Simulation summary

MACE-MPA-0 (machine-learned potential) gives Ga2 Ge2 Li1 Mg1 (P3m1) (remark: without LO-TO splitting) a top zone-centre optical mode of 208 cm⁻¹.

PET-OMat-S (machine-learned potential) gives Ni1 Pt1 W2 (Pmmm) (+1% biaxial strain parallel to (001)) (remark: without LO-TO splitting) a top zone-centre optical mode of 218 cm⁻¹.